First-principles data

At the r2SCAN+rVV10 with HSE06 band edges level, orthorhombic ZrGe<sub>2</sub>(010) on a cubic PbS(100) substrate (remark: this method failed a lab check: a barrier's change between two metals on one substrate) shows a Φ<sub>Bp</sub> of 0.508 eV.
At the r2SCAN+rVV10 with HSE06 band edges level, LaOCl on HfNCl shows a conduction band step from HfNCl to LaOCl of 1.95 eV.
According to r2SCAN+rVV10, a film of cubic PbS(100) on cubic InAs(100) has a W<sub>sep</sub> of 0.705 J m⁻², a shortest interatomic distance across the interface of 2.75 Å and a dipole-induced potential shift at the interface of -0.486 eV.
At the r2SCAN+rVV10 level, Im-3m Na(100) on Pm-3n V3Si(100) shows a W<sub>sep</sub> of 1.39 J m⁻², a shortest interatomic distance across the interface of 3.00 Å and a work function difference (Na minus V<sub>3</sub>Si) of -1.50 eV.
According to r2SCAN, MnCo3Ge2 in P-3m1 has a formation energy per atom of -0.19 eV atom⁻¹.
According to r2SCAN+rVV10 with HSE06 band edges, pyrochlore Bi<sub>2</sub>Ir<sub>2</sub>O<sub>7</sub>(100) on an orthorhombic GeAsSe(001) substrate (remark: this method failed a lab check: a barrier's change between two metals on one substrate) has a Φ<sub>Bn</sub> of 0.998 eV and a Φ<sub>Bp</sub> of 1.28 eV.
At the HSE06 + spin-orbit coupling level, the SiGe (Ge fraction 0.84375)/Ge heterojunction, strained to Si<sub>0.53125</sub>Ge<sub>0.46875</sub> (001) shows a conduction band step from Si<sub>0.15625</sub>Ge<sub>0.84375</sub> to Ge of 0.0614 eV, a valence band step from Ge to Si<sub>0.15625</sub>Ge<sub>0.84375</sub> of -0.164 eV, a theoretical energy gap of Si<sub>0.15625</sub>Ge<sub>0.84375</sub> of 0.779 eV and a theoretical energy gap of Ge of 0.676 eV.
According to r2SCAN+rVV10 with HSE06 band edges, P-4m2 AlInP2(100) [zincblende (110)] on P63mc CdS(11-20) has a valence band step from CdS to AlInP<sub>2</sub> of 0.844 eV and a conduction band step from CdS to AlInP<sub>2</sub> of 0.839 eV.
At the r2SCAN+rVV10 level, a film of cubic BeS(110) on tetragonal InGaP<sub>2</sub>(100) [zincblende (110)] shows a W<sub>sep</sub> of 0.275 J m⁻², a shortest interatomic distance across the interface of 2.21 Å and a dipole-induced potential shift at the interface of 0.0466 eV.
According to r2SCAN+rVV10, a film of fcc Al(100) on tetragonal ThOSe(001) (remark: this method failed a lab check: work of separation) has a W<sub>sep</sub> of 0.598 J m⁻².
At the r2SCAN+rVV10 level, a film of fcc Cu(100) on cubic Ho<sub>2</sub>O<sub>3</sub>(110) (remark: this method failed a lab check: work of separation) shows a W<sub>sep</sub> of 1.27 J m⁻².
At the r2SCAN level, CrSi<sub>3</sub> in contact with a-Al<sub>2</sub>O<sub>3</sub> (remark: a learned potential made the glass; this method failed a lab check: effective work function on HfO₂) shows an effective work function (EWF) of 4.23 eV.
At the r2SCAN+rVV10 with HSE06 band edges level, SnSe2 on WTe2 (remark: unreliable, as it has next to no gap; this method failed a lab check: barrier for holes) shows a valence band step from SnSe<sub>2</sub> to WTe<sub>2</sub> of 1.46 eV.
According to r2SCAN+rVV10, a film of tetragonal Y<sub>2</sub>BiO<sub>2</sub>(103) on tetragonal WB(001) has a W<sub>sep</sub> of 1.75 J m⁻², a shortest interatomic distance across the interface of 2.12 Å and a work function difference (Y<sub>2</sub>BiO<sub>2</sub> minus WB) of -0.712 eV.
At the r2SCAN+rVV10 with HSE06 band edges level, an orthorhombic KNbO<sub>3</sub>(010)/cubic Ge(110) junction shows a valence band step from Ge to KNbO<sub>3</sub> of -3.64 eV and a conduction band step from Ge to KNbO<sub>3</sub> of -1.02 eV.
At the r2SCAN+rVV10 level, a film of fcc Ag(111) on scheelite CaWO<sub>4</sub>(101) shows a shortest interatomic distance across the interface of 2.44 Å and a dipole-induced potential shift at the interface of 0.926 eV.
According to r2SCAN+rVV10, I4/mcm W5Si3(100) on Fm-3m TiN(100) has a W<sub>sep</sub> of 1.80 J m⁻², a shortest interatomic distance across the interface of 2.13 Å and a work function difference (W<sub>5</sub>Si<sub>3</sub> minus TiN) of 1.65 eV.
According to r2SCAN with hybrid band edges, an a-Zr<sub>0.6</sub>Be<sub>0.4</sub>O<sub>1.6</sub> gate dielectric on 4H-SiC (remark: a learned potential made the glass) has a hole injection barrier of 2.34 eV.
According to r2SCAN with hybrid band edges, an a-Si<sub>0.7</sub>Y<sub>0.3</sub>O<sub>1.85</sub> gate dielectric on 4H-SiC (remark: a learned potential made the glass; this method failed a lab check: barrier for electrons) has an electron injection barrier of 1.96 eV.
According to r2SCAN+rVV10 with HSE06 band edges, F-43m ZnTe(110) on C2/c Y2SiO5(10-1) has a valence band step from Y<sub>2</sub>SiO<sub>5</sub> to ZnTe of 3.12 eV and a conduction band step from Y<sub>2</sub>SiO<sub>5</sub> to ZnTe of -1.41 eV.
According to r2SCAN+rVV10 with HSE06 band edges, Im-3m Fe(100) on Pm-3m SrTiO3(100) (remark: this method failed a lab check: a barrier's change between two metals on one substrate) has a Φ<sub>Bn</sub> of 0.762 eV and a Φ<sub>Bp</sub> of 2.57 eV.
At the r2SCAN+rVV10 with HSE06 band edges level, an orthorhombic Ag<sub>2</sub>SeO<sub>4</sub>(011)/half-Heusler VFeSb(110) junction shows a valence band step from VFeSb to Ag<sub>2</sub>SeO<sub>4</sub> of -0.208 eV and a conduction band step from VFeSb to Ag<sub>2</sub>SeO<sub>4</sub> of 0.381 eV.
At the r2SCAN+rVV10 with HSE06 band edges level, cubic TiN(100) on a rock-salt NdN(100) substrate (remark: this method failed a lab check: a barrier's change between two metals on one substrate; 4f levels left out) shows a Φ<sub>Bn</sub> of -0.451 eV and a Φ<sub>Bp</sub> of 0.946 eV.
According to r2SCAN+rVV10 with HSE06 band edges, a monoclinic SrAl<sub>4</sub>O<sub>7</sub>(110)/cubic Ge(111) junction has a valence band step from Ge to SrAl<sub>4</sub>O<sub>7</sub> of -4.39 eV and a conduction band step from Ge to SrAl<sub>4</sub>O<sub>7</sub> of 0.532 eV.